Computed values

Q: What does r2SCAN + T-matrix and Boltzmann transport give for a P(O) center in alpha-Ga₂O₃ (R3̄c) (q = +5, P relaxed into a vacancy–P_i-like complex, phonon–electron scattering omitted, n_def = 1 × 10^20 cm^-3) (remark: this method missed its lab check on dopants that give free carriers; the defect's scattering is probably a little low)?
A: The mean phonon-defect scattering rate (1.5 THz) is 23 ns⁻¹, the mean phonon-defect scattering rate (2 THz) is 93 ns⁻¹, the mean phonon-defect scattering rate (3 THz) is 390 ns⁻¹, the mean phonon-defect scattering rate (4 THz) is 260 ns⁻¹, the mean phonon-defect scattering rate (6 THz) is 250 ns⁻¹ and the mean phonon-defect scattering rate (8 THz) is 280 ns⁻¹.

Task: estimate the HSE06 (partly with r2SCAN force constants) + T-matrix and Boltzmann transport result for a Co(Zn) center in ZnO (zinc oxide) (neutral defect with 3 unpaired electrons, concentration 1 × 10²⁰ cm⁻³) (remark: the same calculation in r2SCAN missed its lab check; leaves out scattering by the defect's spin or reorientation; the change in the bonds probably reaches beyond the atoms calculated; the longest shear waves are probably too slow).
Answer: mean phonon-defect scattering rate (0.5 THz) 0.00056 ns⁻¹ and mean phonon-defect scattering rate (1 THz) 0.0071 ns⁻¹